At the transition-state theory on r2SCAN+rVV10 level, bis(2,4-dimethylpentadienyl)ruthenium adsorbed on a full inhibitor layer of (dimethylamino)trimethylsilane (bound by SiMe3(NMe2) → SiC5H14N* + ½ H2; 1.9 per nm²) on bare Ru(0001) (1.57 nm² cell, gas at 10 Pa) (remark: not checked against measurements; with estimated vibrations) shows a log10 θ_mol,eq (fractional, non-reactive) at 250 °C of -9.1.
At the transition-state theory on r2SCAN+rVV10 level, Mo(CO)6 adsorbed on a full inhibitor layer of 3-hexyne (bound by hexyne → C6H9* + ½ H2; 2.8 per nm²), less one molecule per cell, on clean TiN(100) (1.78 nm² surface unit cell, gas-phase pressure of 10 Pa) (remark: not checked against measurements; with estimated vibrations) shows a log10 θ_mol,eq (fractional, non-reactive) at 250 °C of -5.3.
According to transition-state theory on rev-vdW-DF2//r2SCAN+rVV10, HfCl4 adsorbed on a full inhibitor layer of methanethiol (bound by MeSH + OH* → CH3S* + H2O; 3.3 per nm²), less one molecule per cell, on amorphous HfO2 with 6.7 OH per nm² (1.19 nm² cell, gas at 10 Pa) (remark: not checked against measurements; one patch of a glass that a learned potential made; with estimated vibrations) has a log10 θ_mol,eq (fractional, non-reactive) at 250 °C of -1.6.